Calculated properties

Within rev-vdW-DF2, the elementary step Si3H8(ads) + Cl(ads) → SiH3SiH2SiH2(ads) + HCl(ads) on Si-terminated NiSi2(111) at a precoverage of 8.7 Cl nm⁻² (1.15 nm² surface supercell) (remark: not checked against measurements; the surface itself rearranges; the layer rearranges into a higher form than its reference, and a lower one may exist) is found to have a reaction energy (each species adsorbed separately) of 0.65 eV.